DFT results

r2SCAN run on a-InGaZnO4 (cooling rate 3 K/ps), O atom (bonded to 2 Ga and 1 Zn; 3.11 Å from the defect) at interstitial H (charge -1; as a hydroxyl; nearest metals Ga at 2.4 Å, Zn at 2.5 Å, Ga at 2.5 Å, Zn at 2.7 Å and Zn at 2.8 Å) (remark: not checked against measurements; a learned potential made the glass; it may ionize in a larger cell; metals trap two of the electrons, and in HSE06 such forms are almost never as stable as charge +1; includes a lasting rearrangement of the glass; without the cell's charged background, about 0.2 eV higher per unit of positive charge; with the core hole its sign may differ) finished: initial-state O 1s binding-energy shift (relative to its element's mean in the defect-free film) = 0.65 eV, initial-state O 1s binding-energy shift (relative to the same atom without the defect) = 0.15 eV
r2SCAN run on amorphous In-Ga-Zn-O (In:Ga:Zn = 2:1:1), O atom (neighbours Ga at 1.88 Å (which has 4 O), Zn at 1.96 Å (4 O), In at 2.09 Å (4 O)), undefected host, quenched structure no. 5 (remark: not checked against measurements; a learned potential made the glass) finished: initial-state O 1s binding-energy shift (relative to its element's mean in the defect-free film) = 0.28 eV
r2SCAN run on a-In-Ga-O (cation ratio In:Ga = 1:1), O atom (neighbours Ga at 1.84 Å (which has 4 O), Ga at 1.92 Å (4 O), In at 2.09 Å (5 O); 2.4 Å from the defect) at an O vacancy (charge +2; the missing O was bonded to 2 In and 1 Ga; nearest metals In at 2.2 Å, In at 2.2 Å, Ga at 2.3 Å, Ga at 3.5 Å and Ga at 3.5 Å) (remark: not checked against measurements; a learned potential made the glass; without the cell's charged background, about 0.2 eV higher per unit of positive charge; with the core hole its sign may differ) finished: initial-state O 1s binding-energy shift (relative to its element's mean in the defect-free film) = 0.98 eV, initial-state O 1s binding-energy shift (relative to the same atom without the defect) = 1.07 eV
r2SCAN run on a-In-Zn-O (cation ratio In:Zn = 1:3), O atom (bonded to 1 In and 3 Zn; to 1 In and 4 Zn without the defect; 3.22 Å from the defect) at an O vacancy (charge +2; the missing O was bonded to 2 In and 2 Zn; nearest metals In at 1.6 Å, Zn at 2.8 Å, In at 2.8 Å, Zn at 3.2 Å and Zn at 3.2 Å) (remark: not checked against measurements; a learned potential made the glass; includes a lasting rearrangement of the glass; without the cell's charged background, about 0.2 eV higher per unit of positive charge; with the core hole its sign may differ) finished: initial-state O 1s binding-energy shift (relative to its element's mean in the defect-free film) = 0.30 eV, initial-state O 1s binding-energy shift (relative to the same atom without the defect) = 0.18 eV
r2SCAN run on am-In2O3, O atom (bonded to 3 In; 2.04 Å from the defect) at interstitial H (charge -1; as a hydroxyl; nearest metals In at 2.7 Å, In at 2.7 Å, In at 2.8 Å, In at 3.0 Å and In at 3.1 Å) (remark: not checked against measurements; a learned potential made the glass; it may ionize in a larger cell; metals trap two of the electrons, and in HSE06 such forms are almost never as stable as charge +1; without the cell's charged background, about 0.2 eV higher per unit of positive charge; with the core hole its sign may differ) finished: initial-state O 1s binding-energy shift (relative to its element's mean in the defect-free film) = -0.44 eV, initial-state O 1s binding-energy shift (relative to the same atom without the defect) = 0.11 eV
r2SCAN run on amorphous In-Ga-Zn-O (In:Ga:Zn = 1:3:6), O atom (bonded to 1 Ga and 3 Zn; 3.47 Å from the defect) at an O vacancy holding one H (charge +1; as H on metal; the missing O was bonded to 1 In, 1 Ga and 2 Zn; nearest metals Ga at 1.9 Å, Zn at 2.0 Å, Zn at 2.4 Å, In at 2.8 Å and Zn at 3.6 Å) (remark: not checked against measurements; a learned potential made the glass; without the cell's charged background, about 0.2 eV higher per unit of positive charge; with the core hole its sign may differ) finished: initial-state O 1s binding-energy shift (relative to its element's mean in the defect-free film) = 0.69 eV, initial-state O 1s binding-energy shift (relative to the same atom without the defect) = 0.14 eV
r2SCAN run on amorphous In-Ga-Zn-O (In:Ga:Zn = 4:1:1), O atom (bonded to 2 In and 1 Ga; 2.99 Å from the defect) at interstitial H (charge -1; as H on metal; nearest metals In at 1.8 Å, In at 2.0 Å, In at 2.9 Å, In at 3.0 Å and Ga at 3.0 Å) (remark: not checked against measurements; a learned potential made the glass; usually not the lowest form at this charge; without the cell's charged background, about 0.2 eV higher per unit of positive charge; with the core hole its sign may differ) finished: initial-state O 1s binding-energy shift (relative to its element's mean in the defect-free film) = 0.10 eV, initial-state O 1s binding-energy shift (relative to the same atom without the defect) = 0.05 eV
r2SCAN run on amorphous In-Ga-Zn oxide (In:Ga:Zn = 2:1:2), O atom (bonded to 1 In, 1 Ga and 1 Zn; 3.30 Å from the defect) at an O vacancy holding two H (charge +2; as one H on metal and a hydroxyl; the missing O was bonded to 1 In, 1 Ga and 2 Zn; nearest metals Zn at 1.8 Å, Zn at 2.0 Å, Ga at 2.2 Å, In at 2.9 Å and Zn at 3.3 Å) (remark: not checked against measurements; a learned potential made the glass; without the cell's charged background, about 0.2 eV higher per unit of positive charge; with the core hole its sign may differ) finished: initial-state O 1s binding-energy shift (relative to its element's mean in the defect-free film) = 0.23 eV, initial-state O 1s binding-energy shift (relative to the same atom without the defect) = 0.31 eV
r2SCAN run on amorphous In-Ga-Zn-O (In:Ga:Zn = 3:1:2), O atom (neighbours Zn at 1.89 Å (which has 5 O), Ga at 2.01 Å (5 O), In at 2.13 Å (5 O), Ga at 2.13 Å (5 O); 3.83 Å from the defect) at an O vacancy holding two H (charge 0; as two H on metals; the missing O was bonded to 2 In and 1 Ga; nearest metals In at 1.8 Å, Ga at 2.1 Å, In at 2.4 Å, Ga at 3.1 Å and Zn at 3.4 Å) (remark: not checked against measurements; a learned potential made the glass; includes a lasting rearrangement of the glass; with the core hole its sign may differ) finished: initial-state O 1s binding-energy shift (relative to its element's mean in the defect-free film) = 0.10 eV, initial-state O 1s binding-energy shift (relative to the same atom without the defect) = 0.51 eV
r2SCAN run on a-In-Ga-O (cation ratio In:Ga = 1:2), O atom (bonded to 1 In and 2 Ga; 3.36 Å from the defect) (the lower in shift of 2 such) at an O vacancy (charge 0; the missing O was bonded to 1 In and 2 Ga; nearest metals Ga at 1.6 Å, Ga at 1.7 Å, In at 2.2 Å, In at 3.3 Å and Ga at 3.5 Å) (remark: not checked against measurements; a learned potential made the glass; with the core hole its sign may differ) finished: initial-state O 1s binding-energy shift (relative to its element's mean in the defect-free film) = -0.60 eV, initial-state O 1s binding-energy shift (relative to the same atom without the defect) = -0.07 eV